gas-phase dissociation Si2Me6⁺ → SiMe3⁺ + SiMe3 by ωB97M-V//ωB97X-D3(BJ) (remark: not checked against measurements) -> dissociation energy (T = 0 K) 1.75 eV
gas-phase dissociation MgCp(SMe)⁺ → Mg(SMe) + Cp⁺ by ωB97M-V//ωB97X-D3(BJ) (remark: not checked against measurements) -> dissociation energy (T = 0 K) 3.85 eV
gas-phase dissociation SiEt(NMe2)⁻ → SiEt⁻ + NMe2 by ωB97M-V//ωB97X-D3(BJ) (remark: not checked against measurements; more diffuse functions might bind the anion more; the ion is at best metastable) -> dissociation energy (T = 0 K) 3.10 eV
gas-phase dissociation BMe(OiPr)⁺ → BMe + OiPr⁺ (rearranged) by ωB97M-V//ωB97X-D3(BJ) (remark: not checked against measurements) -> dissociation energy (T = 0 K) 4.90 eV
gas-phase dissociation GaMe(nBu)⁺ → GaMe⁺ + nBu by ωB97M-V//ωB97X-D3(BJ) (remark: not checked against measurements) -> dissociation energy (T = 0 K) 3.48 eV
gas-phase dissociation nPrOH⁺ → C2H5 + CH2OH⁺, parent molecule: 1-propanol by ωB97M-V//ωB97X-D3(BJ) (remark: not checked against measurements) -> dissociation energy (T = 0 K) 1.34 eV
breakup of the free negative ion Ag(O2CH)⁻ into O2CH and a singly charged silver anion by ωB97M-V//ωB97X-D3(BJ) (remark: not checked against measurements) -> dissociation energy (T = 0 K) 3.42 eV
the gas-phase dissociation Cr(acac)⁺ → Cr⁺ + acac, acac: acetylacetonato by ωB97M-V//ωB97X-D3(BJ) (remark: not checked against measurements) -> dissociation energy (T = 0 K) 4.69 eV
gas-phase dissociation Sn(NMe2)3⁺ → Sn(NMe2)2 + NMe2⁺ by ωB97M-V//ωB97X-D3(BJ) (remark: not checked against measurements; a ground state's spin is unsure; the ion is taken intact, though it has a lower isomer) -> dissociation energy (T = 0 K) 3.33 eV
removal of one neutral chlorine atom from gaseous TiCl2(NH2)⁻ to leave TiCl(NH2)⁻ by ωB97M-V//ωB97X-D3(BJ) (remark: not checked against measurements) -> dissociation energy (T = 0 K) 5.22 eV
the gas-phase dissociation Ta(OH)2⁺ → Ta(OH) + OH⁺ by ωB97M-V//ωB97X-D3(BJ) (remark: not checked against measurements; a ground state's spin is unsure) -> dissociation energy (T = 0 K) 11.75 eV
gas-phase dissociation Ga(OiPr)2⁻ → Ga(OiPr) + OiPr⁻ by ωB97M-V//ωB97X-D3(BJ) (remark: not checked against measurements) -> dissociation energy (T = 0 K) 2.14 eV
CoI(CO)3⁻(g) → CoI(CO)2⁻(g) + CO(g) by ωB97M-V//ωB97X-D3(BJ) (remark: not checked against measurements; spin-contaminated) -> dissociation energy (T = 0 K) 1.13 eV
gas-phase fragmentation [SnCl2(C2H4)]⁻ (weakly associated fragments) → [SnCl(C2H4)]⁻ + Cl by ωB97M-V//ωB97X-D3(BJ) (remark: not checked against measurements) -> dissociation energy (T = 0 K) 3.53 eV
removal of one neutral hydrogen atom from CH2⁺ in vacuum to leave CH⁺ by ωB97M-V//ωB97X-D3(BJ) (remark: not checked against measurements) -> dissociation energy (T = 0 K) 4.68 eV
HfBr⁻ → Br⁻ + Hf (gas phase) by ωB97M-V//ωB97X-D3(BJ) (remark: not checked against measurements; an atom's spin-orbit lowering may be too small) -> dissociation energy (T = 0 K) 1.58 eV